{"compound": "La4Y3MgTe8", "space_group": "R-3m", "method": "r2SCAN+rVV10", "wavelength of the dip in reflectivity [nm]": 500, "R_min at the reflectivity dip [%]": 11}